DFT results

Compound, Symmetry, Case, Method, Remark, Result
interstitial H in a stack of monoclinic HfO2(010) between TiN(001) electrodes with 3.7 more O per nm², -, "2.7 Å inside the electrode from interface 1, 9.4×10¹³ per cm²", DFT (PBEsol), one site in one model, "qB(H), the net Bader charge 0.20 e"
amorphous SiO2 with 4.1 OH per nm², -, "C atom (in CH3O3S; bonded to 3 H and S) of the adsorbed product of the step OH* + MeSO3H → O3SMe* + H2O, coverage 0.69 per nm²", PBEsol ΔSCF on r2SCAN+rVV10 geometries, "not checked against measurements; one small patch, and a learned potential made the glass; the surface is metastable, as it has a lower form; the product may have lower forms", C 1s core-level shift relative to C bonded to 3 H and S in gas-phase MeSO3H -0.10 eV
gas-phase insertion WH2Cp2 + SiCl2 → WH(SiHCl2)Cp2, -, -, transition-state theory with Eckart tunneling on r2SCAN-D4//ωB97X-D3(BJ), the same calculation in ωB97M-V missed its lab check on rates; may be far slower at low pressure, log10 of the bimolecular rate constant in cm³/(molecule·s) at 100 °C (high-pressure limit) -17.3; log10 of the bimolecular rate constant in cm³/(molecule·s) at 200 °C (high-pressure limit) -16.9; log10 of the bimolecular rate constant in cm³/(molecule·s) at 300 °C (high-pressure limit) -16.6; log10 of the bimolecular rate constant in cm³/(molecule·s) at 400 °C (high-pressure limit) -16.3
Ir(EtCp)(cod) adsorbed on Ir(111), -, "cod: 1,5-cyclooctadiene", optB88-vdW//rev-vdW-DF2, the same calculation in rev-vdW-DF2 missed its lab check, E_ads (negative if bound) -1.46 eV; formation energy w.r.t. Ir(s) + CH4(g) + H2(g) 13.91 eV
β-Si3N4, No. 176, "As_Si, charge state -1, off-site As (interstitial–vacancy-like), free-carrier scattering neglected, defect concentration 1×10²⁰ cm⁻³, directionally averaged", PBEsol (partly with r2SCAN force constants) + T-matrix and Boltzmann transport, the same calculation in r2SCAN missed its lab check on dopants that give free carriers; may not be converged in the phonon mesh; this method makes the pure crystal's conductivity far too high, lattice thermal conductivity κL at 300 K in the mass-only approximation for defect scattering 100 W/m·K
gas-phase reaction TiF4(NH3) → TiF4 + NH3, -, -, a collision-limit estimate on PBE0-D3(BJ), not checked against measurements, upper-limit estimate of log10(k∞ / s⁻¹) at T = 200 °C 8.9; upper-limit estimate of log10(k∞ / s⁻¹) at T = 300 °C 10.2; upper-limit estimate of log10(k∞ / s⁻¹) at T = 400 °C 11.2
the aqueous cleavage of the Si-N bond of SiF3-NHSiH3 (a cluster model of silicon nitride) by HF2⁻ with NH4⁺, -, "3 further explicit waters, etchant at 1 mol/L, its parts already together, associative path", ωB97M-V/C-PCM//B3LYP-D4, "this method missed its lab check; rough, as its top isn't a saddle; ωB97M-V's Si-N barriers are far below those from measured etch rates", ΔG‡ at 25 °C (maximum rise in G from the reactants or any prior minimum) 34.4 kJ/mol; per-bond log10 TST rate (rate in s⁻¹) for 1 M preassociated etchant at T = 25 °C 6.8
clean Co(0001), -, "reaction Ru(tmm)(CO)3 → C7H5O3Ru* + H* (by C-H scission; Ru(tmm)(CO)3 = tricarbonyl(trimethylenemethane)ruthenium) at a full inhibitor layer of acetylacetone (enol) (bound by Hacac → C5H7O2* + ½ H2; 2.7 per nm²), 1.47 nm² supercell, gas pressure 10 Pa", transition-state theory on optB88-vdW//r2SCAN+rVV10, "not checked against measurements; an unconfirmed saddle; assumes that the H is carried off; the inhibitors move aside, over an unknown barrier; the top may be a constrained point on the way into the layer; with estimated vibrations", "lg(r_net / s⁻¹) per site, competing pathways excluded, T = 150 °C -16.8; lg(r_net / s⁻¹) per site, competing pathways excluded, T = 250 °C -13.8; lg(r_net / s⁻¹) per site, competing pathways excluded, T = 350 °C -11.8"
amorphous In-Ga-Zn oxide (In:Ga:Zn = 1:3:2), -, "O atom (bonded to 1 In and 2 Ga at 1.81 to 2.09 Å), defect-free, quenched sample 4", LAK on r2SCAN geometries, such values missed their lab check; a learned potential made the glass, ¹⁷O NMR quadrupolar coupling parameter C_Q 5.54 MHz
gas-phase reaction SiCl(NMe2)3 → SiCl(NMe2)2 + NMe2, -, -, a collision-limit estimate on CCSD(T)//PBE0-D3(BJ), not checked against measurements, upper-limit estimate of log10(k∞ / s⁻¹) at T = 200 °C -25.6; upper-limit estimate of log10(k∞ / s⁻¹) at T = 300 °C -17.6; upper-limit estimate of log10(k∞ / s⁻¹) at T = 400 °C -12.0
Cu5Sn2Te7, No. 5, "r²SCAN geometry, b < c < a setting", LAK, "without dispersion, so weakly bound layers or chains may lie too far apart", ⟨vF⟩ 4.67 ×10⁵ m/s
RhCl(CO)2* dissociation into RhCl(CO)* and CO* on B-precovered Rh(111) (23.8 B/nm²), -, cell cross-section 1.01 nm^2, harmonic transition-state theory on RPBE//rev-vdW-DF2, "the surface itself rearranges; an adsorbed state may be short-lived; it may split as it lands; the layer has a lower arrangement that the search missed; the barrier may be too high, as the path starts above the reactants' lowest state; the layer rearranges into a lower form than its reference; may be too fast, as any rise to the separated fragments isn't counted", log₁₀ of the forward rate constant kf (s⁻¹) at 200 °C 7.8; log₁₀ of the forward rate constant kf (s⁻¹) at 300 °C 8.6; log₁₀ of the forward rate constant kf (s⁻¹) at 400 °C 9.2
rhombohedral BaTiO3, -, F_O, hybrid DFT (HSE06), a further charge may be stable; this method missed its lab check, highest stable charge q 1 e; minimum stable charge state 0.00 e
"h-BN-like Al0.67Sc0.33N with 2.08% In substitution on the cation sublattice, layers constrained to be planar", -, "relaxed lattice parameters and positions (zero stress), one Al31Sc16InN48 SQS, no configurational averaging", DFT-LDA, not checked against measurements, cell length a 3.417 Å; unit-cell edge c 4.241 Å
Mo, No. 229, Ru_Mo, optB86b-vdW on r2SCAN geometries, not checked against measurements, impurity formation energy of Ru with μ_Ru = E_bulk(Ru) 0.59 eV
Si-I, -, "Ti_i migration, path: the lowest for long-range travel, charge 0", hybrid DFT (HSE06), an unconfirmed saddle, activation energy for migration 1.76 eV